First-principles data

1. β-Si3N4(0001) with 6.0 OH and 6.0 NH per nm², carrying the product of O-H* + MoCp2H2 → O-MoH(C5H5)2* + H2, reaction MoH(C5H5)2* + H2 → MoH2(C5H5)* + CpH, A = 1.50 nm², P = 10 Pa: transition-state theory on rev-vdW-DF2//r2SCAN+rVV10 (remark: not checked against measurements; the slab has a lower form; with estimated vibrations) log10 of the net rate per site in s⁻¹ at 150 °C, for this reaction in the absence of competing ones -20.9, log10 of the net rate per site in s⁻¹ at 250 °C, for this reaction in the absence of competing ones -16.5, log10 of the net rate per site in s⁻¹ at 350 °C, for this reaction in the absence of competing ones -13.4, log10 of the net rate per site in s⁻¹ at 450 °C, for this reaction in the absence of competing ones -11.3
2. clean Co(0001) surface, H2 adsorbed on a full inhibitor layer of 3-hexyne (bound by hexyne → C6H9* + ½ H2; 3.4 per nm²), A = 1.47 nm², P = 10 Pa: transition-state theory on optB88-vdW//r2SCAN+rVV10 (remark: r2SCAN+rVV10 missed its lab check on layers' densities and losses) log10 θ$_{eq}$ of the intact molecule at 250 °C, neglecting reactions -6.8
3. bare TiN(100) slab, reaction Ru(tmm)(CO)3 → Ru(tmm)(CO)2* + CO* (Ru(tmm)(CO)3 = tricarbonyl(trimethylenemethane)ruthenium) at a full inhibitor layer of 1-octanethiol (bound by OctSH → C8H17S* + ½ H2; 5.6 per nm²), less one molecule per cell,, 1.78 nm² supercell: optB88-vdW//r2SCAN+rVV10 (remark: not checked against measurements; the reference layer relaxed to a lower form) energy change of reaction from isolated reactants to adsorbed products 1.43 eV
4. clean W(110) surface, reaction Si2Cl6 → Si(SiCl3)Cl2* + Cl* at a full inhibitor layer of butanethiol (bound by BuSH → C4H9S* + ½ H2; 6.1 per nm²), less one molecule per cell,, A = 1.48 nm², P = 10 Pa: transition-state theory on r2SCAN+rVV10 (remark: not checked against measurements; from a constrained structure, not a true saddle; other bonds change too; the product can fall back, so it assumes a further step that takes 1 s; the reference layer relaxed to a lower form; the top may be a constrained point on the way into the layer; with estimated vibrations) log10 of the net rate per site in s⁻¹ at 250 °C, for this reaction in the absence of competing ones -8.6, log10 of the net rate per site in s⁻¹ at 400 °C, for this reaction in the absence of competing ones -9.9, log10 of the net rate per site in s⁻¹ at 550 °C, for this reaction in the absence of competing ones -10.7
5. amorphous HfO2 with 6.7 OH per nm², reaction Mo(cht)(CO)3 → Mo(cht)(CO)2* + CO (Mo(cht)(CO)3 = tricarbonyl(cycloheptatriene)molybdenum), 1.19 nm² cell: optB88-vdW//r2SCAN+rVV10 (remark: r2SCAN+rVV10 missed its lab check on barriers; one patch of a glass that a learned potential made; the saddle may be that of another motion) activation barrier from the adsorbed state 1.74 eV, transition-state energy referenced to the reactants at infinite separation 0.44 eV
6. a-MoO$_3$ surface (4.1 OH nm⁻²) representing the native oxide of molybdenum, H2 adsorbed on a full inhibitor layer of acetic acid (bound by AcOH + OH* → C2H3O2* + H2O; 4.1 per nm²), 1.46 nm² supercell: transition-state theory on HSE06-D3(BJ)//r2SCAN+rVV10 (remark: r2SCAN+rVV10 missed its lab check on layers' densities and losses; one patch of a glass that a learned potential made; the reference surface relaxed to a lower form) log10 of the first-order rate constant for molecular desorption in s⁻¹ at 150 °C 12.8, log10 of the first-order rate constant for molecular desorption in s⁻¹ at 250 °C 12.8, log10 of the first-order rate constant for molecular desorption in s⁻¹ at 350 °C 12.8, log10 of the first-order rate constant for molecular desorption in s⁻¹ at 450 °C 12.7
7. amorphous WO3 with 4.1 OH per nm² (a model of tungsten's native oxide), reaction O-H* + HfCl4 → O-HfCl3* + HCl at a full inhibitor layer of trimethoxy(propyl)silane (bound by Si(nPr)(OMe)3 + H* → SiC5H13O2* + CH4O; 2.0 per nm²), less one molecule per cell,, 1.46 nm² cell, gas at 10 Pa: transition-state theory on optB88-vdW//r2SCAN+rVV10 (remark: not checked against measurements; an unconfirmed saddle; one patch of a glass that a learned potential made; other bonds change too; with estimated vibrations) log10 of the net rate per site in s⁻¹ at 150 °C, for this reaction in the absence of competing ones -2.3, log10 of the net rate per site in s⁻¹ at 250 °C, for this reaction in the absence of competing ones 0.6, log10 of the net rate per site in s⁻¹ at 350 °C, for this reaction in the absence of competing ones 1.8
8. Ru(0001), with a quarter layer of O in hcp hollows (2×2), reaction HfCl4 → HfCl3* + Cl* at a full inhibitor layer of (dimethylamino)trimethylsilane (bound by SiMe3(NMe2) → SiC3H9* + C2H6N*; 1.1 per nm²), less one molecule per cell,, 1.76 nm² cell, gas at 10 Pa: transition-state theory on rev-vdW-DF2//r2SCAN+rVV10 (remark: not checked against measurements; with estimated vibrations) Arrhenius activation energy at 250 °C, relative to the adsorbed state 0.53 eV, log10(k/s⁻¹) from the adsorbed state at 250 °C 8.0, log10 of the reverse rate constant in s⁻¹ at 250 °C 10.3, log10 of the forward rate per site in s⁻¹ at 250 °C, ignoring the reverse reaction 4.1
9. bare C54-phase TiSi$_2$(001), reaction [C2H5O]* + Hf(NMe2)4 → NMe2* + [C2H5O]Hf(NMe2)3 (Hf(NMe2)4 = tetrakis(dimethylamido)hafnium) at a full inhibitor layer of ethanol (bound by EtOH → C2H5O* + H*; 5.1 per nm²), less one molecule per cell,, A = 1.57 nm², P = 10 Pa: transition-state theory on optB88-vdW//r2SCAN+rVV10 (remark: not checked against measurements; a lower path may exist; from a constrained structure, not a true saddle; other bonds change too; the slab has a lower form; with estimated vibrations) log10 of the net rate per site in s⁻¹ at 150 °C, for this reaction in the absence of competing ones -15.1, log10 of the net rate per site in s⁻¹ at 250 °C, for this reaction in the absence of competing ones -13.6, log10 of the net rate per site in s⁻¹ at 350 °C, for this reaction in the absence of competing ones -12.5
10. adsorbate-free (111) surface of CoSi$_2$ whose outermost trilayer is Si-Co-Si, reaction Ru(tmm)(CO)3 → Ru(tmm)(CO)2* + CO* (Ru(tmm)(CO)3 = tricarbonyl(trimethylenemethane)ruthenium) at a full inhibitor layer of (dimethylamino)trimethylsilane (bound by SiMe3(NMe2) → SiC5H14N* + H*; 2.7 per nm²), 1.10 nm² supercell: optB88-vdW//r2SCAN+rVV10 (remark: not checked against measurements; a higher saddle may lie on the way; a spectator ligand has slipped on or left its metal; from a constrained structure, not a true saddle; the top may be a constrained point on the way into the layer) transition-state energy referenced to the reactants at infinite separation 1.85 eV, activation barrier from the adsorbed state 2.52 eV, E$_{TS}$(inhibited) − E$_{TS}$(uninhibited), each at its best site 3.26 eV
11. hydroxylated monoclinic ZrO$_2$($\bar{1}$11) with 4.5 bridging OH nm⁻², HfCl4 adsorbed on a full inhibitor layer of acetic acid (bound by AcOH + OH* → C2H3O2* + H2O; 4.5 per nm²), less one molecule per cell,, 1.33 nm² supercell: transition-state theory on ωB97M-V//r2SCAN+rVV10 (remark: not checked against measurements; with estimated vibrations) Arrhenius parameter E$_a$ of molecular desorption at 250 °C 2.48 eV, log10 of the first-order rate constant for molecular desorption in s⁻¹ at 150 °C -12.3, log10 of the first-order rate constant for molecular desorption in s⁻¹ at 250 °C -6.6, log10 of the first-order rate constant for molecular desorption in s⁻¹ at 350 °C -2.8
12. a-SiO$_2$ (4.1 OH/nm²), reaction C4H11O2Si* + H2O → C4H12O3Si + H* at a full inhibitor layer of butyltrihydroxysilane (bound by Si(nBu)(OH)3 + H* → SiC4H11O2* + H2O; 2.8 per nm²), 1.45 nm² supercell: r2SCAN+rVV10 (remark: one patch of a glass that a learned potential made; the slab has a lower form) transition-state Bader charge of the reacting Si atom 3.20 e, transition-state Bader charge of the reacting H atom 0.65 e
13. clean Mo(110) surface, reaction Si(OH)(OtBu)3 → Si(OH)(OtBu)2* + OtBu* (Si(OH)(OtBu)3 = tris(tert-butoxy)(hydroxy)silane) at a full inhibitor layer of butanethiol (bound by BuSH → C4H9S* + ½ H2; 5.9 per nm²), less one molecule per cell,, 1.54 nm² supercell: r2SCAN+rVV10 (remark: not checked against measurements; a structure isn't fully relaxed; a surface atom is drawn up, over an unknown barrier; from a constrained structure, not a true saddle; the inhibitors move aside, over an unknown barrier) transition-state energy referenced to the reactants at infinite separation 8.08 eV, activation barrier from the adsorbed state 8.85 eV, E$_{TS}$(inhibited) − E$_{TS}$(uninhibited), each at its best site 9.76 eV
14. clean Ir(111) surface, reaction Hf(NMe2)4 → C8H23HfN4* + H* (by C-H scission; Hf(NMe2)4 = tetrakis(dimethylamido)hafnium), A = 1.02 nm², P = 10 Pa: transition-state theory on rev-vdW-DF2//r2SCAN+rVV10 (remark: this method missed its lab check on sticking probabilities; crowded by its periodic images) Arrhenius activation energy at 250 °C, relative to the adsorbed state 0.69 eV, log10(k/s⁻¹) from the adsorbed state at 250 °C 6.0, log10 of the reverse rate constant in s⁻¹ at 250 °C 3.6, log10 of the reactive sticking coefficient at 250 °C 0.0
15. Si(100)-(2×1), with one H on each dimer atom versus amorphous HfO2 with 6.7 OH per nm², initial uptake of MoO2Cl2 with no inhibitor, precursor at 10 Pa: transition-state theory on rev-vdW-DF2//r2SCAN+rVV10 (no better than guessing on published processes) (remark: this method missed its lab check on sticking probabilities; first steps on ideal surfaces, not a film's selectivity; one patch of a glass that a learned potential made; the limits are for a further step that takes 1 s or no time; this approach missed its lab check on selectivity; uptake on H-terminated Si may be too low) decadic logarithm of the rate of uptake on H-terminated Si normalised to that on HfO$_2$ (lower bound, 250 °C) -11.4, decadic logarithm of the rate of uptake on H-terminated Si normalised to that on HfO$_2$ (lower bound, 400 °C) -9.6, decadic logarithm of the rate of uptake on H-terminated Si normalised to that on HfO$_2$ (lower bound, 550 °C) -8.1, upper-bound log10 relative uptake rate on H-passivated Si with respect to HfO$_2$ at 250 °C -7.9, upper-bound log10 relative uptake rate on H-passivated Si with respect to HfO$_2$ at 400 °C -7.1, upper-bound log10 relative uptake rate on H-passivated Si with respect to HfO$_2$ at 550 °C -6.2
16. Si(100)-(2×1), with one Cl on each dimer atom, reaction Cl* + Si3H8 → H* + SiH(SiH3)2Cl, 1.18 nm² cell, gas at 10 Pa: transition-state theory on r2SCAN+rVV10 (remark: this method missed its lab check on sticking probabilities; with estimated vibrations) log10 of the net rate per site in s⁻¹ at 150 °C, for this reaction in the absence of competing ones -17.2, log10 of the net rate per site in s⁻¹ at 250 °C, for this reaction in the absence of competing ones -14.0, log10 of the net rate per site in s⁻¹ at 350 °C, for this reaction in the absence of competing ones -11.9, log10 of the net rate per site in s⁻¹ at 450 °C, for this reaction in the absence of competing ones -10.3
17. bare Pt(111), H2O adsorbed on a full inhibitor layer of acetylacetone (enol) (bound by Hacac → C5H7O2* + ½ H2; 2.4 per nm²), 1.67 nm² cell, gas at 10 Pa: transition-state theory on optB88-vdW//r2SCAN+rVV10 (remark: r2SCAN+rVV10 missed its lab check on layers' densities and losses) log10 θ$_{eq}$ of the intact molecule at 250 °C, neglecting reactions -7.9
18. a-Al$_2$O$_3$ (7.2 OH/nm²), reaction O-H* + MoCl5 → O-MoCl4* + HCl at a full inhibitor layer of FC6H4NH2 (bound by FC6H4NH2 + OH* → C6H5NF* + H2O; 3.6 per nm²), 1.11 nm² supercell: HSE06-D3(BJ)//r2SCAN+rVV10 (remark: not checked against measurements; one patch of a glass that a learned potential made; the slab has a lower form) net reaction energy with reactants and products at infinite separation -0.07 eV
19. hydroxylated wurtzite ZnO(0001), with 5.6 bridging OH per nm², reaction O-[C3H9Si]* + Hf(NMe2)4 → O-Hf(NMe2)3* + [C3H9Si]NMe2 (Hf(NMe2)4 = tetrakis(dimethylamido)hafnium) at a full inhibitor layer of (dimethylamino)trimethylsilane (bound by SiMe3(NMe2) + H* → SiC3H9* + C2H7N; 2.8 per nm²), 1.44 nm² cell: rev-vdW-DF2//r2SCAN+rVV10 (remark: not checked against measurements; the polar slab has an unscreened field) energy change of reaction from isolated reactants to adsorbed products 1.96 eV
20. amorphous TiO$_2$ (4.1 OH per nm²) that has undergone O-H* + MoO$_2$Br$_2$ → O-MoO$_2$Br* + HBr, reaction MoO2Br* + H2 → MoHO2* + HBr, A = 1.46 nm², P = 10 Pa: transition-state theory on rev-vdW-DF2//r2SCAN+rVV10 (remark: not checked against measurements; one patch of a glass that a learned potential made; the precursor's own reaction is doubtful) log10 of the net rate per site in s⁻¹ at 150 °C, for this reaction in the absence of competing ones -11.7, log10 of the net rate per site in s⁻¹ at 250 °C, for this reaction in the absence of competing ones -9.0, log10 of the net rate per site in s⁻¹ at 350 °C, for this reaction in the absence of competing ones -7.2, log10 of the net rate per site in s⁻¹ at 450 °C, for this reaction in the absence of competing ones -5.9
21. 4H-SiC(0001) slab with every top-layer silicon atom terminated by one OH group, tricarbonyl(2,3-dimethylbutadiene)ruthenium adsorbed, A = 0.98 nm², P = 10 Pa: transition-state theory on rev-vdW-DF2//r2SCAN+rVV10 (remark: not checked against measurements; on the hexagonally stacked one of this polytype's two terraces) log10 θ$_{eq}$ of the intact molecule at 250 °C, neglecting reactions -10.1
22. clean Cu(111) surface, reaction [C6H5N]H* + Cu(hfac)2 → [C6H5N]Cu(hfac)* + Hhfac (Cu(hfac)2 = bis(hexafluoroacetylacetonato)copper) at a full inhibitor layer of aniline (bound by aniline → C6H6N* + ½ H2; 5.4 per nm²), 1.48 nm² supercell: r2SCAN+rVV10 (remark: not checked against measurements; a lower path may exist; from a constrained structure, not a true saddle) transition-state energy referenced to the reactants at infinite separation 4.87 eV
23. bare Ru(0001) versus α-cristobalite SiO2(101) with 4.9 OCH3 per nm², initial uptake of tricarbonyl(trimethylenemethane)ruthenium with no inhibitor, precursor partial pressure 10 Pa: transition-state theory on rev-vdW-DF2//r2SCAN+rVV10 (no better than guessing on published processes) (remark: this method missed its lab check on sticking probabilities; first steps on ideal surfaces, not a film's selectivity; this approach missed its lab check on selectivity; uptake on Ru(0001) may be too high) log10 of the uptake rate on Ru(0001) over that on methoxylated cristobalite (150 °C) 22.5, log10 of the uptake rate on Ru(0001) over that on methoxylated cristobalite (250 °C) 19.0, log10 of the uptake rate on Ru(0001) over that on methoxylated cristobalite (350 °C) 16.6
24. disordered RuO2 layer on Ru(0001), with 3.8 OH per nm² (a model of ruthenium's native oxide), H2O adsorbed on a full inhibitor layer of butanethiol (bound by BuSH + OH* → C4H9S* + H2O; 3.8 per nm²), 1.57 nm² cell, gas at 10 Pa: transition-state theory on optB88-vdW//r2SCAN+rVV10 (remark: r2SCAN+rVV10 missed its lab check on layers' densities and losses; its electronic state is in doubt; one patch of a glass that a learned potential made) log10 θ$_{eq}$ of the intact molecule at 250 °C, neglecting reactions -6.0
25. bare W-terminated (0001) WC, reaction Ru(EtCp)2 → C14H17Ru* + H* (by C-H scission; Ru(EtCp)2 = bis(ethylcyclopentadienyl)ruthenium) at a full inhibitor layer of (dimethylamino)trimethylsilane (bound by SiMe3(NMe2) → SiC4H12N* + CH3*; 1.1 per nm²), A = 0.88 nm², P = 10 Pa: transition-state theory on optB88-vdW//r2SCAN+rVV10 (remark: not checked against measurements; an unconfirmed saddle; assumes that the H is carried off; crowded by its periodic images; with estimated vibrations) log10 of the net rate per site in s⁻¹ at 150 °C, for this reaction in the absence of competing ones 4.1, log10 of the net rate per site in s⁻¹ at 250 °C, for this reaction in the absence of competing ones 3.8, log10 of the net rate per site in s⁻¹ at 350 °C, for this reaction in the absence of competing ones 3.3
26. bare NiSi(010), in the setting Pnma, whose b is the shortest axis versus methylated amorphous SiO2 (a model of SiOCH), with 2.8 Si-CH3 and 1.4 OH per nm², initial uptake of tricarbonyl(2,3-dimethylbutadiene)ruthenium with no inhibitor, precursor partial pressure 10 Pa: transition-state theory on rev-vdW-DF2//r2SCAN+rVV10 (no better than guessing on published processes) (remark: this method missed its lab check on sticking probabilities; first steps on ideal surfaces, not a film's selectivity; one patch of a glass that a learned potential made; the limits are for a further step that takes 1 s or no time; the slab has a lower form; the slab may have a lower form; this approach missed its lab check on selectivity; uptake on SiOCH may be too low) lower limit of log10 of the uptake rate on NiSi(010) over that on SiOCH at 250 °C 12.1, lower limit of log10 of the uptake rate on NiSi(010) over that on SiOCH at 350 °C 9.1, upper limit of the base-10 logarithm of the uptake rate on NiSi(010) relative to SiOCH at 250 °C 14.5, upper limit of the base-10 logarithm of the uptake rate on NiSi(010) relative to SiOCH at 350 °C 14.0